Simulation summary

Within r2SCAN+D3(BJ), CdIn2SnAs2P2 in Fmm2 (remark: doubtful: it includes the strain energy of another functional's geometry) is found to have a ΔE_mix vs. I-42m CdIn2SnAs4 and I-42m CdIn2SnP4 of 4.719 meV per atom.